Simulation summary

[DFT (PBEsol)] lead zirconium titanium oxide (Pb3ZrTi2O9) in Pm, Sr_Pb (8-fold site), 1-in-6 replacement: a-axis length = 5.793 Å, b = 3.961 Å, unit-cell parameter c = 8.902 Å, average distance from the dopant site to its 8 nearest neighbors = 2.668 Å, relative change in mean atomic volume = -0.956 %
[DFT (PBE)] niobium tin sulfide (NbSnS2) in P63/mmc, As_Sn, 1-in-8 replacement: a-axis length = 3.344 Å, unit-cell parameter c = 17.50 Å, average distance from the dopant site to its 2 nearest neighbors = 2.707 Å, relative change in mean atomic volume = -0.457 %
[CHGNet 0.3.0 (machine-learned potential)] zinc-blende cadmium telluride in F-43m, (110) slab, 11.4 Å slab: γ_surf = 0.07 J/m^2
[PBE+D3(BJ)] O1-nickel dioxide, two-dimensional crystal, layer count 1: E_vac − E_VBM = 8.18 eV